Calculated properties

1. clean (100) surface of silicon with buckled dimers in a p(2×2) arrangement, one impact of a neutral 50 eV Xe atom, impacting along the normal, in-plane distances 1.79 Å from the uppermost Si and 0.84 Å from an Si 1.4 Å below the top, at 0 K: PBEsol on r2SCAN geometries (remark: not checked against measurements; a longer run might end differently; not converged with the k-mesh; one trajectory, not a mean) irreversible energy change: relaxed slab with the Xe and all ejecta at rest, over the untouched slab and the free projectile 7.75 eV